Calculated properties

## *AlH(CH3)2Cl → *AlH(CH3)Cl + *CH3 on the Al-terminated (100) facet of NiAl
RPBE//rev-vdW-DF2 results
remark: this method puts whole depositions too far uphill; a bond is so stretched that an adsorbate may be little more than its pieces
surface reaction energy ΔE, each adsorbate in its own cell: -0.70 eV

## bond-breaking step CH3CH2I* → CH3CHI* + hydrogen adatom on rhodium (111) with a preadsorbed CH2CHCH2 density of 3.0 nm⁻², surface cell area 1.01 nm²
rev-vdW-DF2 results
remark: not checked against measurements; the layer rearranges into a higher form than its reference, and a lower one may exist; an adsorbed state may be short-lived
surface reaction energy ΔE, each adsorbate in its own cell: 0.28 eV

## cyclo[C(CH2CH3)CH2CH2CH2CH]_ads → cyclo[C(CH2CH3)CH2CH2CHCH]_ads + H_ads at the iridium (100) surface
optB88-vdW//rev-vdW-DF2 results
remark: not checked against measurements
surface reaction energy ΔE, each adsorbate in its own cell: -0.42 eV

## CH3N(CH2)CH2CH2N(CH3)CH3* → CH3N(CH)CH2CH2N(CH3)CH3* + H* on the Al-terminated Ni2Al3(10-11) surface
RPBE//rev-vdW-DF2 results
remark: not checked against measurements
surface reaction energy ΔE, each adsorbate in its own cell: 0.14 eV

## decomposition of chemisorbed or physisorbed CHCC to surface-bound CCC and H on Al/Ru-terminated RuAl(110)
optB88-vdW//rev-vdW-DF2 results
remark: not checked against measurements
surface reaction energy ΔE, each adsorbate in its own cell: 0.23 eV